Simulation summary

Q: What does r2SCAN give for Rb₂NaMgF₆ [Fm-3m]?
A: The optical absorption per unit volume of a small spherical particle in water between 400 and 700 nm is 0.34 μm²/μm³ and the optical absorption per unit volume of a small spherical particle in water between 700 and 1350 nm is 3.5 μm²/μm³.

Task: estimate the r2SCAN result for MgNiBi [P4/nmm].
Answer: optical absorption per unit volume of a small spherical particle in water between 400 and 700 nm 11 μm²/μm³ and optical absorption per unit volume of a small spherical particle in water between 700 and 1350 nm 11 μm²/μm³

Task: estimate the r2SCAN result for ordered Hf₀.₅Ti₀.₅Rh [P4/mmm].
Answer: optical absorption per unit volume of a small spherical particle in water between 400 and 700 nm 14 μm²/μm³ and optical absorption per unit volume of a small spherical particle in water between 700 and 1350 nm 6.8 μm²/μm³

Task: estimate the r2SCAN result for Mg₂Rh₄AlSi [P4/mmm].
Answer: optical absorption per unit volume of a small spherical particle in water between 400 and 700 nm 19 μm²/μm³ and optical absorption per unit volume of a small spherical particle in water between 700 and 1350 nm 5.9 μm²/μm³

Q: What does r2SCAN give for Ti2TcGa [P4/mmm]?
A: The optical absorption per unit volume of a small spherical particle in water between 400 and 700 nm is 7.4 μm²/μm³ and the optical absorption per unit volume of a small spherical particle in water between 700 and 1350 nm is 3.3 μm²/μm³.

Q: What does r2SCAN give for Ca₂Ag₃AuGa₄ [P-4m2]?
A: The optical absorption per unit volume of a small spherical particle in water between 400 and 700 nm is 31 μm²/μm³ and the optical absorption per unit volume of a small spherical particle in water between 700 and 1350 nm is 3.4 μm²/μm³.

Task: estimate the r2SCAN result for VWRu2 [P4/mmm].
Answer: optical absorption per unit volume of a small spherical particle in water between 400 and 700 nm 7.2 μm²/μm³ and optical absorption per unit volume of a small spherical particle in water between 700 and 1350 nm 2.4 μm²/μm³

Task: estimate the r2SCAN result for SrCaZnAl [F-43m].
Answer: optical absorption per unit volume of a small spherical particle in water between 400 and 700 nm 25 μm²/μm³ and optical absorption per unit volume of a small spherical particle in water between 700 and 1350 nm 9.0 μm²/μm³